{"formula": "HfO2(-111) (monoclinic, clean surface)", "case": "ordered monolayer of the thiol C12H23F3S (R-SH → RS* + H*, R = 12,12,12-trifluorododecyl, H* on a surface anion), 4.58 molecules per nm², 2 per cell", "xc": "BEEF-vdW on rev-vdW-DF2 geometries", "remark": "not checked against measurements; protons moved, so the layer isn't quite the equation's product", "reaction energy per molecule (from the uncoated surface and the gas, negative if favourable) [eV]": -1.08}
{"formula": "clean copper (111) surface", "case": "ordered monolayer of the phosphonic acid C18H39O3P (R-PO(OH)2 → RPO3H* + ½ H2, R = octadecyl), 3.64 molecules per nm², 1 per cell", "xc": "rev-vdW-DF2", "remark": "not checked against measurements", "reaction energy per molecule (from the uncoated surface and the gas, negative if favourable) [eV]": -2.74, "reaction energy per area (from the uncoated surface and the gas, negative if favourable) [eV/nm²]": -10.0, "work function of the uncoated surface [eV]": 5.07}
{"formula": "bare (0001) surface of α-Al2O3", "case": "ordered monolayer of the sulfonic acid C8H18O3S (R-SO3H → RSO3* + H*, R = octyl, H* on a surface anion), 5.11 molecules per nm², 1 per cell", "xc": "rev-vdW-DF2", "remark": "not checked against measurements", "reaction energy per molecule (from the uncoated surface and the gas, negative if favourable) [eV]": -2.96, "reaction energy per area (from the uncoated surface and the gas, negative if favourable) [eV/nm²]": -15.1}
{"formula": "clean tungsten (110) surface", "case": "ordered monolayer of the carboxylic acid C12H24O3 (R-COOH → RCOO* + ½ H2, R = 11-hydroxyundecyl), 4.72 molecules per nm², 1 per cell", "xc": "BEEF-vdW on rev-vdW-DF2 geometries", "remark": "not checked against measurements", "reaction energy per molecule (from the uncoated surface and the gas, negative if favourable) [eV]": -2.74, "work function of the uncoated surface [eV]": 5.07}
{"formula": "clean molybdenum (110) surface", "case": "ordered monolayer of the carboxylic acid C12H24O2 (R-COOH → RCOO* + ½ H2, R = undecyl), 3.58 molecules per nm², 1 per cell", "xc": "r2SCAN+rVV10 on rev-vdW-DF2 geometries", "remark": "not checked against measurements; a carboxylate has bent over, and binds through its carbon too", "reaction energy per molecule (from the uncoated surface and the gas, negative if favourable) [eV]": -3.40}